DFT results

Ru₄Si₃ (#62) by RPBE//rev-vdW-DF2 (remark: not checked against measurements) -> harmonic free energy of formation at 200 °C -0.525 eV/atom, harmonic free energy of formation at 300 °C -0.527 eV/atom, harmonic free energy of formation at 400 °C -0.529 eV/atom
V5Si3 (I4/mcm) by rev-vdW-DF2 (remark: not checked against measurements) -> harmonic free energy of formation at 200 °C -0.530 eV/atom, harmonic free energy of formation at 300 °C -0.524 eV/atom, harmonic free energy of formation at 400 °C -0.518 eV/atom
C14 ZrAl2 (P63/mmc) by rev-vdW-DF2 (remark: not checked against measurements) -> harmonic free energy of formation at 200 °C -0.506 eV/atom, harmonic free energy of formation at 300 °C -0.499 eV/atom, harmonic free energy of formation at 400 °C -0.492 eV/atom
PtF₄ (platinum tetrafluoride) (#43) by optB88-vdW//rev-vdW-DF2 (remark: not checked against measurements; has imaginary modes) -> harmonic free energy of formation at 200 °C (from solid Pt and F2 gas at 1 bar) -1.043 eV/atom, harmonic free energy of formation at 300 °C (from solid Pt and F2 gas at 1 bar) -0.978 eV/atom, harmonic free energy of formation at 400 °C (from solid Pt and F2 gas at 1 bar) -0.914 eV/atom
γ-molybdenum monocarbide (#187) by optB88-vdW//rev-vdW-DF2 (remark: not checked against measurements) -> harmonic free energy of formation at 200 °C -0.175 eV/atom, harmonic free energy of formation at 300 °C -0.173 eV/atom, harmonic free energy of formation at 400 °C -0.170 eV/atom
orthorhombic dicobalt phosphide by RPBE//rev-vdW-DF2 (remark: not checked against measurements; a lower electronic state may exist) -> harmonic free energy of formation at 200 °C (from solid Co and black phosphorus) -0.463 eV/atom, harmonic free energy of formation at 300 °C (from solid Co and black phosphorus) -0.462 eV/atom, harmonic free energy of formation at 400 °C (from solid Co and black phosphorus) -0.460 eV/atom
PdP₃ (palladium triphosphide) (#204) by RPBE//rev-vdW-DF2 (remark: not checked against measurements; counts from a falsely ferromagnetic state of an element) -> harmonic free energy of formation at 200 °C (from solid Pd and black phosphorus) -0.271 eV/atom, harmonic free energy of formation at 300 °C (from solid Pd and black phosphorus) -0.269 eV/atom, harmonic free energy of formation at 400 °C (from solid Pd and black phosphorus) -0.266 eV/atom
TiCl₂ (titanium dichloride) (#160) by optB88-vdW//rev-vdW-DF2 (remark: not checked against measurements) -> harmonic free energy of formation at 200 °C (from solid Ti and Cl2 gas at 1 bar) -1.480 eV/atom, harmonic free energy of formation at 300 °C (from solid Ti and Cl2 gas at 1 bar) -1.420 eV/atom, harmonic free energy of formation at 400 °C (from solid Ti and Cl2 gas at 1 bar) -1.360 eV/atom
IrI3 (Fddd) by optB88-vdW//rev-vdW-DF2 (remark: not checked against measurements) -> harmonic free energy of formation at 200 °C (from solid Ir and I2 gas at 1 bar) -0.163 eV/atom, harmonic free energy of formation at 300 °C (from solid Ir and I2 gas at 1 bar) -0.101 eV/atom, harmonic free energy of formation at 400 °C (from solid Ir and I2 gas at 1 bar) -0.040 eV/atom
rhodium(III) oxide(II) by r²SCAN+rVV10//rev-vdW-DF2 (remark: not checked against measurements) -> harmonic free energy of formation at 200 °C (from solid Rh and O2 gas at 1 bar) -0.646 eV/atom, harmonic free energy of formation at 300 °C (from solid Rh and O2 gas at 1 bar) -0.586 eV/atom, harmonic free energy of formation at 400 °C (from solid Rh and O2 gas at 1 bar) -0.527 eV/atom
PdAl (P213) by RPBE//rev-vdW-DF2 (remark: not checked against measurements; counts from a falsely ferromagnetic state of an element) -> harmonic free energy of formation at 200 °C -0.869 eV/atom, harmonic free energy of formation at 300 °C -0.866 eV/atom, harmonic free energy of formation at 400 °C -0.863 eV/atom
σ-Ta2Al (P42/mnm) by rev-vdW-DF2 (remark: not checked against measurements) -> harmonic free energy of formation at 200 °C -0.211 eV/atom, harmonic free energy of formation at 300 °C -0.206 eV/atom, harmonic free energy of formation at 400 °C -0.201 eV/atom
alpha-zinc phosphide by optB88-vdW//rev-vdW-DF2 (remark: not checked against measurements) -> harmonic free energy of formation at 200 °C (from solid Zn and black phosphorus) -0.227 eV/atom, harmonic free energy of formation at 300 °C (from solid Zn and black phosphorus) -0.230 eV/atom, harmonic free energy of formation at 400 °C (from solid Zn and black phosphorus) -0.232 eV/atom
L12 ZnPt₃ (#221) by r²SCAN+rVV10//rev-vdW-DF2 (remark: not checked against measurements) -> harmonic free energy of formation at 200 °C -0.355 eV/atom, harmonic free energy of formation at 300 °C -0.354 eV/atom, harmonic free energy of formation at 400 °C -0.353 eV/atom
ZnCl2 (P42/nmc) by rev-vdW-DF2 (remark: not checked against measurements; has imaginary modes) -> harmonic free energy of formation at 200 °C (from solid Zn and Cl2 gas at 1 bar) -1.012 eV/atom, harmonic free energy of formation at 300 °C (from solid Zn and Cl2 gas at 1 bar) -0.961 eV/atom, harmonic free energy of formation at 400 °C (from solid Zn and Cl2 gas at 1 bar) -0.910 eV/atom
RuP₃ (#2) by RPBE//rev-vdW-DF2 (remark: not checked against measurements) -> harmonic free energy of formation at 200 °C (from solid Ru and black phosphorus) -0.498 eV/atom, harmonic free energy of formation at 300 °C (from solid Ru and black phosphorus) -0.491 eV/atom, harmonic free energy of formation at 400 °C (from solid Ru and black phosphorus) -0.485 eV/atom
PtF₅ (platinum pentafluoride) (#14) by r²SCAN+rVV10//rev-vdW-DF2 (remark: not checked against measurements; open d shells are described poorly without a U) -> harmonic free energy of formation at 200 °C (from solid Pt and F2 gas at 1 bar) -0.998 eV/atom, harmonic free energy of formation at 300 °C (from solid Pt and F2 gas at 1 bar) -0.933 eV/atom, harmonic free energy of formation at 400 °C (from solid Pt and F2 gas at 1 bar) -0.869 eV/atom
PdH (palladium hydride) (#225) by RPBE//rev-vdW-DF2 (remark: not checked against measurements; counts from a falsely ferromagnetic state of an element; has imaginary modes) -> harmonic free energy of formation at 200 °C (from solid Pd and H2 gas at 1 bar) 0.025 eV/atom, harmonic free energy of formation at 300 °C (from solid Pd and H2 gas at 1 bar) 0.035 eV/atom, harmonic free energy of formation at 400 °C (from solid Pd and H2 gas at 1 bar) 0.045 eV/atom
eta2-CuAl (C2/m) by r²SCAN+rVV10//rev-vdW-DF2 (remark: not checked against measurements) -> harmonic free energy of formation at 200 °C -0.229 eV/atom, harmonic free energy of formation at 300 °C -0.228 eV/atom, harmonic free energy of formation at 400 °C -0.226 eV/atom
Ti2P (P-62m) by rev-vdW-DF2 (remark: not checked against measurements) -> harmonic free energy of formation at 200 °C (from solid Ti and black phosphorus) -1.080 eV/atom, harmonic free energy of formation at 300 °C (from solid Ti and black phosphorus) -1.075 eV/atom, harmonic free energy of formation at 400 °C (from solid Ti and black phosphorus) -1.070 eV/atom
RuO2 (P42/mnm) by rev-vdW-DF2 (remark: not checked against measurements; open d shells are described poorly without a U) -> harmonic free energy of formation at 200 °C (from solid Ru and O2 gas at 1 bar) -0.854 eV/atom, harmonic free energy of formation at 300 °C (from solid Ru and O2 gas at 1 bar) -0.790 eV/atom, harmonic free energy of formation at 400 °C (from solid Ru and O2 gas at 1 bar) -0.728 eV/atom
rutile vanadium dioxide by optB88-vdW//rev-vdW-DF2 (remark: not checked against measurements; has imaginary modes; open d shells are described poorly without a U) -> harmonic free energy of formation at 200 °C (from solid V and O2 gas at 1 bar) -2.326 eV/atom, harmonic free energy of formation at 300 °C (from solid V and O2 gas at 1 bar) -2.269 eV/atom, harmonic free energy of formation at 400 °C (from solid V and O2 gas at 1 bar) -2.212 eV/atom
Hf₂P (#58) by RPBE//rev-vdW-DF2 (remark: not checked against measurements) -> harmonic free energy of formation at 200 °C (from solid Hf and black phosphorus) -0.961 eV/atom, harmonic free energy of formation at 300 °C (from solid Hf and black phosphorus) -0.956 eV/atom, harmonic free energy of formation at 400 °C (from solid Hf and black phosphorus) -0.951 eV/atom
L12 Zn₃Nb by optB88-vdW//rev-vdW-DF2 (remark: not checked against measurements) -> harmonic free energy of formation at 200 °C -0.123 eV/atom, harmonic free energy of formation at 300 °C -0.114 eV/atom, harmonic free energy of formation at 400 °C -0.106 eV/atom
NbO (niobium monoxide) (#221) by r²SCAN+rVV10//rev-vdW-DF2 (remark: not checked against measurements; has imaginary modes) -> harmonic free energy of formation at 200 °C (from solid Nb and O2 gas at 1 bar) -2.031 eV/atom, harmonic free energy of formation at 300 °C (from solid Nb and O2 gas at 1 bar) -1.983 eV/atom, harmonic free energy of formation at 400 °C (from solid Nb and O2 gas at 1 bar) -1.936 eV/atom
Pd3Si (Pnma) by optB88-vdW//rev-vdW-DF2 (remark: not checked against measurements; counts from a falsely ferromagnetic state of an element) -> harmonic free energy of formation at 200 °C -0.553 eV/atom, harmonic free energy of formation at 300 °C -0.554 eV/atom, harmonic free energy of formation at 400 °C -0.556 eV/atom
Al₂₂Mo₅ (#43) by r²SCAN+rVV10//rev-vdW-DF2 (remark: not checked against measurements) -> harmonic free energy of formation at 200 °C -0.252 eV/atom, harmonic free energy of formation at 300 °C -0.247 eV/atom, harmonic free energy of formation at 400 °C -0.242 eV/atom
ZnI₂ (zinc iodide) (#142) by rev-vdW-DF2 (remark: not checked against measurements) -> harmonic free energy of formation at 200 °C (from solid Zn and I2 gas at 1 bar) -0.585 eV/atom, harmonic free energy of formation at 300 °C (from solid Zn and I2 gas at 1 bar) -0.534 eV/atom, harmonic free energy of formation at 400 °C (from solid Zn and I2 gas at 1 bar) -0.484 eV/atom
WAl4 (Cm) by optB88-vdW//rev-vdW-DF2 (remark: not checked against measurements) -> harmonic free energy of formation at 200 °C -0.153 eV/atom, harmonic free energy of formation at 300 °C -0.149 eV/atom, harmonic free energy of formation at 400 °C -0.145 eV/atom
CdCl2-type NiI2 (R-3m) by optB88-vdW//rev-vdW-DF2 (remark: not checked against measurements; open d shells are described poorly without a U) -> harmonic free energy of formation at 200 °C (from solid Ni and I2 gas at 1 bar) -0.190 eV/atom, harmonic free energy of formation at 300 °C (from solid Ni and I2 gas at 1 bar) -0.139 eV/atom, harmonic free energy of formation at 400 °C (from solid Ni and I2 gas at 1 bar) -0.089 eV/atom
Hf₃P₂ (#62) by r²SCAN+rVV10//rev-vdW-DF2 (remark: not checked against measurements) -> harmonic free energy of formation at 200 °C (from solid Hf and black phosphorus) -1.261 eV/atom, harmonic free energy of formation at 300 °C (from solid Hf and black phosphorus) -1.256 eV/atom, harmonic free energy of formation at 400 °C (from solid Hf and black phosphorus) -1.251 eV/atom
NiO (R-3m) by rev-vdW-DF2 (remark: not checked against measurements; open d shells are described poorly without a U) -> harmonic free energy of formation at 200 °C (from solid Ni and O2 gas at 1 bar) -0.534 eV/atom, harmonic free energy of formation at 300 °C (from solid Ni and O2 gas at 1 bar) -0.491 eV/atom, harmonic free energy of formation at 400 °C (from solid Ni and O2 gas at 1 bar) -0.448 eV/atom